Simulation summary

r2SCAN gives Y<sub>3</sub>CoGe<sub>2</sub> (space group Pnma) a field gradient Vzz (Co) of 9.13 ×10²¹ V/m², a field gradient's asymmetry (Co) of 0.04, a quadrupole coupling size (Co) of 92.7 MHz and a highest NQR line (Co) of 19.9 MHz. r2SCAN gives La<sub>2</sub>FeAgC (space group P4/mmm) a field gradient Vzz (Ag) of -1.11 ×10²¹ V/m², a field gradient's asymmetry (Ag) of 0.00, a field gradient Vzz (C) of -2.22 ×10²¹ V/m² and a field gradient's asymmetry (C) of 0.00. r2SCAN predicts that CaY<sub>7</sub> (space group Fm-3m) has a field gradient Vzz (Ca) of 0.93 ×10²¹ V/m², a field gradient's asymmetry (Ca) of 0.00, a quadrupole coupling size (Ca) of 0.920 MHz and a highest NQR line (Ca) of 0.197 MHz. r2SCAN gives BaZn<sub>2</sub>Ge<sub>2</sub> (space group I4/mmm) a field gradient Vzz (Ba) of 1.93 ×10²¹ V/m², a field gradient's asymmetry (Ba) of 0.00, a quadrupole coupling size (Ba) of 11.0 MHz, a highest NQR line (Ba) of 5.52 MHz, a field gradient Vzz (Zn) of -2.28 ×10²¹ V/m² and a field gradient's asymmetry (Zn) of 0.00. r2SCAN gives Cu2MgGaS4 (space group I-42m) a field gradient Vzz (Cu) of 1.88 ×10²¹ V/m², a field gradient's asymmetry (Cu) of 0.00, a quadrupole coupling size (Cu) of 9.98 MHz, a highest NQR line (Cu) of 4.99 MHz, a field gradient Vzz (Mg) of 0.36 ×10²¹ V/m² and a field gradient's asymmetry (Mg) of 0.00. r2SCAN+rVV10 predicts that CsKThBr6 (space group P-31c) has a field gradient Vzz (Br) of 7.09 ×10²¹ V/m², a field gradient's asymmetry (Br) of 0.25, a quadrupole coupling size (Br) of 52.9 MHz and a highest NQR line (Br) of 26.7 MHz. r2SCAN gives Sr<sub>2</sub>H<sub>3</sub>Cl (space group P-3m1) a field gradient Vzz (Sr) of 5.25 ×10²¹ V/m², a field gradient's asymmetry (Sr) of 0.00, a quadrupole coupling size (Sr) of 38.7 MHz, a highest NQR line (Sr) of 6.46 MHz, a field gradient Vzz (Cl) of -0.108 ×10²¹ V/m² and a field gradient's asymmetry (Cl) of 0.00. r2SCAN gives Sc<sub>6</sub>CuAs<sub>2</sub> (space group P-62m) a field gradient Vzz (Cu) of 2.54 ×10²¹ V/m², a field gradient's asymmetry (Cu) of 0.00, a quadrupole coupling size (Cu) of 13.5 MHz, a highest NQR line (Cu) of 6.75 MHz, a field gradient Vzz (As) of 0.10 ×10²¹ V/m² and a field gradient's asymmetry (As) of 0.00. r2SCAN gives Sr<sub>2</sub>Zr<sub>7</sub>O<sub>16</sub> (space group R-3) a field gradient Vzz (Sr) of -3.74 ×10²¹ V/m², a field gradient's asymmetry (Sr) of 0.00, a quadrupole coupling size (Sr) of 27.6 MHz and a highest NQR line (Sr) of 4.60 MHz. r2SCAN predicts that CrRu3Ga2 (space group P4/mmm) has a field gradient Vzz (Cr) of -1.93 ×10²¹ V/m², a field gradient's asymmetry (Cr) of 0.00, a quadrupole coupling size (Cr) of 7.01 MHz, a highest NQR line (Cr) of 3.50 MHz, a field gradient Vzz (Ga) of -1.09 ×10²¹ V/m² and a field gradient's asymmetry (Ga) of 0.00. r2SCAN+rVV10 gives CsLiZnCl4 (space group P21/m) a field gradient Vzz (Cs) of -2.07 ×10²¹ V/m², a field gradient's asymmetry (Cs) of 0.17, a quadrupole coupling size (Cs) of 0.172 MHz, a highest NQR line (Cs) of 0.037 MHz, a field gradient Vzz (Li) of -0.021 ×10²¹ V/m² and a field gradient's asymmetry (Li) of 0.99. r2SCAN predicts that Zr<sub>4</sub>PtAu (space group P4/mcc) has a field gradient Vzz (Zr) of 7.09 ×10²¹ V/m², a field gradient's asymmetry (Zr) of 0.42, a quadrupole coupling size (Zr) of 30.2 MHz and a highest NQR line (Zr) of 8.76 MHz.